First-principles data

formula	space group	case	functional	remark	surface energy γ [J m⁻²]
Al<sub>3</sub>PAsSb	Cm	(010) facet, 8.2 Å thick film	DFT-LDA	doubtful: it includes the strain energy of another functional's geometry	0.83
CaAl<sub>2</sub>Si<sub>2</sub>	P-3m1	(11-20) facet, 4.1 Å thick film	GGA-PBEsol	-	0.98